Q: What does r2SCAN give for MoNi2Ga (P4/mmm) (remark: doubtful)?
A: The average vF is 3.497 10⁵ m/s.

Q: What does r2SCAN give for AgHg2BS4 (I-4) (remark: without LO-TO splitting)?
A: The top zone-centre optical mode is 596 1/cm.